Calculated properties

LaBi2O4I (P4/mmm, #123), tin incorporated on the bismuth sublattice (Sn_Bi), substitution level 1/8 / hybrid DFT (HSE06) / computed HOMO-LUMO energy gap ΔE_HL 0.000 eV
t-ZrO2, ruthenium incorporated on the zirconium sublattice (Ru_Zr), substitution level 1/16 / r2SCAN+D3(BJ)-ATM / substitution energy E_sub 9.13 eV
SrCF(010) surface (C2/m, #12), 10.2 Å thick film / vdW-DF3-opt1 / E_vac − E_CBM 1.49 eV
Fr2VOF5(100) surface (I4mm, #107), 12.7 Å thick film / DFT (r2SCAN) / E_vac − E_CBM 4.74 eV
rhombohedral β-CuCNS, selenium incorporated on the nitrogen sublattice (Se_N), substitution level 1/13 / hybrid DFT (HSE06) (remark: doubtful: differences from other cells or methods may come from unequal k-meshes, smearings or other settings) / computed HOMO-LUMO energy gap ΔE_HL 1.104 eV
MnFeRh4Al2 (P4/mmm, #123), cobalt incorporated on the manganese sublattice (Co_Mn), substitution level 1/4 / DFT-PBEsol / substitution energy E_sub 0.81 eV
AuIn3SnSb (Pmm2, #25) / DFT-PBEsol / electronic density of states near the Fermi level (within about 0.4 eV) 0.502 states/eV per atom
PuRh3 (Pm-3m, #221) / DFT (r2SCAN) / electronic density of states near the Fermi level (within about 0.4 eV) 2.347 states/eV per atom